Simulation summary

According to GGA-PBE, a (010)-oriented surface of TiMo₄ (No. 69) (film thickness 6.8 Å) has a DOS within ~0.2 eV of E_F of 1.209 states/eV per atom.
At the GGA-PBEsol level, a (112̄0)-oriented surface of IrCu (No. 187) (film thickness 6.6 Å) shows a DOS within ~0.2 eV of E_F of 1.236 states/eV per atom.
At the DFT-LDA level, a free-standing 2D crystal of ZrSnSe₄ (No. 10) (1-layer slab) shows a DOS within ~0.2 eV of E_F of 0.215 states/eV per atom.
At the GGA-PBE level, a (010)-oriented surface of TiNbB₂ (No. 38) (film thickness 6.6 Å) shows a DOS within ~0.2 eV of E_F of 0.778 states/eV per atom.
According to rVV10, TiTaRu₂ (No. 123) has a DOS within ~0.2 eV of E_F of 0.752 states/eV per atom and a ⟨v_F⟩ of 3.200 10⁵ m/s.
According to DFT-LDA, Ni₂GeSi (No. 11) has a DOS within ~0.2 eV of E_F of 0.286 states/eV per atom.
At the RPBE level, a (110) surface slab of NbC (columbium carbide) (~13 Å thick, outermost Nb replaced by W) shows a DOS within ~0.2 eV of E_F of 0.383 states/eV per atom.
At the GGA-PBE level, the (111) surface of PtCu3 (Pm-3m) (8.6 Å film) shows a DOS within ~0.2 eV of E_F of 0.367 states/eV per atom.
According to GGA-PBEsol, a (110)-oriented surface of MnP-type nickel monosilicide (film thickness 5.6 Å) has a DOS within ~0.2 eV of E_F of 0.509 states/eV per atom.
According to r²SCAN+rVV10, a (010)-oriented surface of W₃Ag (No. 65) (film thickness 8.8 Å) has a DOS within ~0.2 eV of E_F of 0.779 states/eV per atom.
According to PBE+D2, a free-standing 2D crystal of ZrTiSe₄ (No. 10) (N = 2 layers) (remark: doubtful) has a DOS within ~0.2 eV of E_F of 0.165 states/eV per atom.
At the GGA-PBE level, a (100)-oriented surface of TiW₂ (No. 69) (film thickness 9.5 Å) shows a DOS within ~0.2 eV of E_F of 1.185 states/eV per atom.
At the r²SCAN+SOC level, RhPt (P4/mmm) shows a DOS within ~0.2 eV of E_F of 1.611 states/eV per atom.
At the DFT-LDA level, WRh₃ (No. 194) shows a DOS within ~0.2 eV of E_F of 0.740 states/eV per atom.
At the r²SCAN level, a (100)-oriented surface of WMo₅ (No. 12) (film thickness 3.8 Å) shows a DOS within ~0.2 eV of E_F of 1.092 states/eV per atom.
At the GGA-PBE level, Ti (titanium) (No. 225) shows a DOS within ~0.2 eV of E_F of 1.617 states/eV per atom and a ⟨v_F⟩ of 3.598 10⁵ m/s.
At the GGA-PBEsol level, a (001)-oriented surface of W₂MoSi₆ (No. 69) (film thickness 6.8 Å) shows a DOS within ~0.2 eV of E_F of 0.690 states/eV per atom.
According to GGA-PBEsol, a (101̄0)-oriented surface of AlCu (No. 166) (film thickness 6.3 Å) has a DOS within ~0.2 eV of E_F of 0.331 states/eV per atom.
At the GGA-PBE level, a (010)-oriented surface of FeNiB₂ (No. 31) (film thickness 10.4 Å) (remark: doubtful) shows a DOS within ~0.2 eV of E_F of 0.768 states/eV per atom.
At the GGA-PBE level, a free-standing 2D crystal of WMoTe₄ (No. 31) (1-layer slab) shows a DOS within ~0.2 eV of E_F of 0.193 states/eV per atom.
At the r²SCAN level, AgCu₆ (No. 12) shows a DOS within ~0.2 eV of E_F of 0.280 states/eV per atom.
At the GGA-PBE level, a (110) surface slab of W (wolfram) (~13 Å thick, outermost W replaced by Ag) shows a DOS within ~0.2 eV of E_F of 0.635 states/eV per atom.
According to GGA-PBE, a (001)-oriented surface of Rh (elemental rhodium) (film thickness 3.8 Å) has a DOS within ~0.2 eV of E_F of 2.252 states/eV per atom.
At the DFT-LDA level, CoNiSi₂ (No. 26) shows a DOS within ~0.2 eV of E_F of 0.328 states/eV per atom.